DFT results

methylated amorphous SiO2 (a model of SiOCH), with 2.8 Si-CH3 and 1.4 OH per nm², reaction O-H* + APTES → O-Si(OEt)2(C3H8N)* + EtOH (APTES = (3-aminopropyl)triethoxysilane), 1.45 nm² cell, gas at 10 Pa | transition-state theory on optB88-vdW//r2SCAN+rVV10 (remark: not checked against measurements; one patch of a glass that a learned potential made; the slab may have a lower form) | log10 k_des (k_des in s⁻¹) for the gaseous product at 250 °C 12.5
β-Si3N4(0001) with 6.0 OH/nm² and 6.0 NH/nm², reaction C3H9Si* + H2O → C3H10OSi + H* at a full inhibitor layer of (dimethylamino)trimethylsilane (bound by SiMe3(NMe2) + H* → SiC3H9* + C2H7N; 2.0 per nm²), 1.50 nm² cell, gas at 10 Pa | transition-state theory on r2SCAN+rVV10 (remark: this method missed its lab check on layers' densities and losses; the slab has a lower form) | log10 k_des (k_des in s⁻¹) for the gaseous product at 250 °C 10.2 | log10 of the reaction probability at 250 °C -15.0